Simulation summary

Nb substituting for V in Mg2VO4 (Fd-3m) (1 in 4) was studied in SCAN+rVV10, where its density of states N(E) averaged over approximately E<sub>F</sub> ± 0.4 eV equals 0.215 states/eV per atom, its spin polarization P close to the Fermi level equals 99.99 %, its M<sub>tot</sub> per cell equals 4 Bohr magnetons and its largest local magnetic moment (spin contribution) equals 1.286 Bohr magnetons. V<sub>Ca</sub><sup>0</sup> (next to 10 Al and 3 Pd) in orthorhombic Ca<sub>2</sub>PdCuAl<sub>4</sub> (Amm2) (32-atom supercell) was studied in rev-vdW-DF2, where its density of states N(E) averaged over approximately E<sub>F</sub> ± 0.4 eV equals 0.413 states/eV per atom. Within SOGGA, a neutral Ag vacancy (site 1 of 2) in Ag2CuAlSe4 (I-4) (32-atom cell) is found to have a density of states N(E) averaged over approximately E<sub>F</sub> ± 0.4 eV of 0.688 states/eV per atom. Within PBEsol, V<sub>Cr</sub><sup>0</sup> (site 1 of 2) in rhombohedral MnCr<sub>2</sub>GeSe<sub>6</sub> (R3) (30-atom supercell) is found to have a density of states N(E) averaged over approximately E<sub>F</sub> ± 0.4 eV of 0.378 states/eV per atom, a spin polarization P close to the Fermi level of 30.91 %, a M<sub>tot</sub> per cell of 21.78 Bohr magnetons and a largest local magnetic moment (spin contribution) of 3.096 Bohr magnetons. Ca4Ag2InGa (R-3m) was studied in r2SCAN, where its density of states N(E) averaged over approximately E<sub>F</sub> ± 0.4 eV equals 0.594 states/eV per atom. Within r2SCAN, Pd<sub>Ni</sub> (site 1 of 2) in hexagonal HfTaNi<sub>6</sub> (P-6m2) (1 out of 18) is found to have a density of states N(E) averaged over approximately E<sub>F</sub> ± 0.4 eV of 0.432 states/eV per atom. Within PBEsol, V<sub>Si</sub><sup>0</sup> in orthorhombic Pd<sub>4</sub>Ni<sub>2</sub>Ge<sub>2</sub>Si (Amm2) (36-atom supercell) is found to have a density of states N(E) averaged over approximately E<sub>F</sub> ± 0.4 eV of 0.423 states/eV per atom. tetragonal TiCo<sub>2</sub>Ni (P4/mmm) was studied in r2SCAN+rVV10 (remark: doubtful), where its density of states N(E) averaged over approximately E<sub>F</sub> ± 0.4 eV equals 0.512 states/eV per atom, its spin polarization P close to the Fermi level equals -82.75 % and its largest local magnetic moment (spin contribution) equals 1.341 Bohr magnetons. Within optB86b-vdW, a neutral Sr vacancy in SrCo3B2 (P6/mmm) (36-atom cell) is found to have a density of states N(E) averaged over approximately E<sub>F</sub> ± 0.4 eV of 0.611 states/eV per atom. Within optPBE-vdW, Ga<sub>W</sub> (10-fold site) in orthorhombic NbWS<sub>3</sub>Te (Pmm2) (1 out of 4) is found to have a density of states N(E) averaged over approximately E<sub>F</sub> ± 0.4 eV of 0.344 states/eV per atom. rhombohedral Al<sub>2</sub>MoW<sub>4</sub> (R-3m) was studied in rMS-RPBEl, where its density of states N(E) averaged over approximately E<sub>F</sub> ± 0.4 eV equals 0.706 states/eV per atom. Ga substituting for Nb in C15 NbCr2 (Fd-3m) (1 in 8) was studied in HISS, where its density of states N(E) averaged over approximately E<sub>F</sub> ± 0.4 eV equals 0.461 states/eV per atom. V<sub>Mg</sub><sup>0</sup> (14-fold site) in rhombohedral Mg<sub>4</sub>Rh<sub>2</sub>AuCu (R-3m) (32-atom supercell) was studied in HSEsol, where its density of states N(E) averaged over approximately E<sub>F</sub> ± 0.4 eV equals 0.295 states/eV per atom. Ta<sub>Zr</sub> in tetragonal Zr<sub>2</sub>Pd<sub>9</sub>Ga (P4/mmm) (1 out of 4) was studied in HSE06, where its density of states N(E) averaged over approximately E<sub>F</sub> ± 0.4 eV equals 0.101 states/eV per atom. Within HSE06, Ir<sub>Ru</sub><sup>0</sup> in cubic NbMnRuIr (F-43m) (32-atom supercell) is found to have a density of states N(E) averaged over approximately E<sub>F</sub> ± 0.4 eV of 0.199 states/eV per atom, a spin polarization P close to the Fermi level of 30.22 %, a M<sub>tot</sub> per cell of 40.08 Bohr magnetons and a largest local magnetic moment (spin contribution) of 4.282 Bohr magnetons. V<sub>N</sub><sup>0</sup> in hexagonal Hf<sub>3</sub>SnN<sub>2</sub> (P6<sub>3</sub>/mmc) (36-atom supercell) was studied in PBEsol, where its density of states N(E) averaged over approximately E<sub>F</sub> ± 0.4 eV equals 0.330 states/eV per atom.